{"compound": "CoRh2Pt", "space_group": "I-4m2, no. 119", "method": "RPA@PBEsol", "remark": "doubtful: it includes the strain energy of another functional's geometry", "heat of formation [eV per atom]": -0.04}
{"compound": "InTlS2", "space_group": "I4/mcm, no. 140", "method": "DFT (PBEsol)", "heat of formation [eV per atom]": -0.15}
{"compound": "BaZn2GeGa", "space_group": "I4mm, no. 107", "method": "DFT (PBEsol)", "heat of formation [eV per atom]": -0.41}
{"compound": "RbNaI2O6", "space_group": "Pm, no. 6", "method": "DFT (PBEsol)", "heat of formation [eV per atom]": -1.00}
{"compound": "IrCu2Al4", "space_group": "Cmmm", "method": "rSCAN", "remark": "doubtful: it includes the strain energy of another functional's geometry", "heat of formation [eV per atom]": -0.53}
{"compound": "InGa3AsSb3", "space_group": "P3m1, no. 156", "method": "DFT (r2SCAN)", "heat of formation [eV per atom]": -0.22}
{"compound": "Pd4Si3Ge", "space_group": "Pm, no. 6", "method": "DFT (LDA)", "remark": "doubtful: it includes the strain energy of another functional's geometry", "heat of formation [eV per atom]": -0.58}
{"compound": "Hg4S3Se", "space_group": "R3m, no. 160", "method": "DFT (r2SCAN)", "heat of formation [eV per atom]": -0.23}
{"compound": "Ta5Ru", "space_group": "P4/mmm, no. 123", "method": "OFR2", "heat of formation [eV per atom]": -0.18}
{"compound": "LiZn2GaO4", "space_group": "I-42m, no. 121", "method": "PBEsol+D3(BJ)", "heat of formation [eV per atom]": -1.74}
{"compound": "Ti2MoAl", "space_group": "Fm-3m, no. 225", "method": "PET-OMat-S (machine-learned potential)", "heat of formation [eV per atom]": -0.32}
{"compound": "BSi2As", "space_group": "I-42d", "method": "DFT (LDA)", "heat of formation [eV per atom]": -0.06}
{"compound": "CdZn3Se3Te", "space_group": "R3m, no. 160", "method": "PET-MAD-S 1.6 (machine-learned potential)", "heat of formation [eV per atom]": -0.76}
{"compound": "SrLaFe", "space_group": "Cmcm, no. 63", "method": "hybrid DFT (HSE06)", "remark": "doubtful: it relaxed to a cell whose proportions differ from the given one's by over 8%", "heat of formation [eV per atom]": 0.15}
{"compound": "LiAgP2", "space_group": "C2/m, no. 12", "method": "DFT (r2SCAN)", "heat of formation [eV per atom]": -0.27}
{"compound": "MoGeSi", "space_group": "I4mm, no. 107", "method": "TPSS", "heat of formation [eV per atom]": -0.38}
{"compound": "Mo2SSe2Te", "space_group": "P3m1, no. 156", "method": "DFT (r2SCAN)", "remark": "doubtful: it includes the strain energy of another functional's geometry", "heat of formation [eV per atom]": -0.44}
{"compound": "CsInRuH6", "space_group": "P312, no. 149", "method": "DFT (LDA)", "heat of formation [eV per atom]": -0.27}
{"compound": "CaTa2O6", "space_group": "Imm2", "method": "r²SCAN+D3(BJ)", "remark": "doubtful: it includes the strain energy of another functional's geometry", "heat of formation [eV per atom]": -3.23}
{"compound": "La2Zn2AlGa", "space_group": "Cm, no. 8", "method": "DFT (r2SCAN)", "heat of formation [eV per atom]": -0.54}
{"compound": "Cs2LiLuCl6", "space_group": "Fm-3m", "method": "DFT (PBEsol)", "heat of formation [eV per atom]": -2.18}
{"compound": "Y4MoAl3", "space_group": "I4/mmm, no. 139", "method": "hybrid DFT (HSE06)", "remark": "doubtful: it includes the strain energy of another functional's geometry", "heat of formation [eV per atom]": -0.28}
{"compound": "W3Mo6Mn2Cr", "space_group": "Imm2", "method": "hybrid DFT (HSE06)", "heat of formation [eV per atom]": 0.48}
{"compound": "PtPd2Al", "space_group": "P4/mmm", "method": "RPA@r²SCAN", "heat of formation [eV per atom]": -0.67}
{"compound": "Sc6Lu2InS3", "space_group": "C2/m, no. 12", "method": "DFT (PBEsol)", "heat of formation [eV per atom]": -1.05}
{"compound": "SnGeO4", "space_group": "I-4m2, no. 119", "method": "RPA@r²SCAN", "heat of formation [eV per atom]": -1.76}
{"compound": "KCuC2", "space_group": "P4/mmm, no. 123", "method": "DFT (r2SCAN)", "heat of formation [eV per atom]": 0.17}
{"compound": "Zn2Ge", "space_group": "Fm-3m, no. 225", "method": "WC", "heat of formation [eV per atom]": 0.18}
{"compound": "PNO2H6", "space_group": "C2/m, no. 12", "method": "rVV10", "heat of formation [eV per atom]": 0.35, "measured": "PNO2H6 (Cmme): formation enthalpy = -180 kcal/mol (298 K)"}
{"compound": "Ba2NBr", "space_group": "R-3m", "method": "DFT (LDA)", "heat of formation [eV per atom]": -1.79}
{"compound": "Ca2MgSe3", "space_group": "P-3m1, no. 164", "method": "DFT (r2SCAN)", "heat of formation [eV per atom]": -2.02}
{"compound": "In5Cu", "space_group": "P-3m1, no. 164", "method": "DFT (PBEsol)", "heat of formation [eV per atom]": 0.06}